First-principles data

Compound	Symmetry	Method	Theoretical minimum direct band gap [eV]
tetragonal MgRbP	P4/nmm, tetragonal	HSE06	2.377